Within r²SCAN, GeSi2O6 (space group Ibam) is found to have a magnetization M of 0.00 μB/atom.
BiSc3S6 (space group C2/c) was studied in r2SCAN+D4, where its magnetization M equals 0.00 μB/atom.
Cu8Hg3Ge4RuTe8S8 (space group Imm2) was studied in r²SCAN, where its magnetization M equals 0.00 μB/atom.
Within r2SCAN+rVV10, TeSe₂ (space group R3̄m, #166) is found to have a magnetization M of 0.00 μB/atom.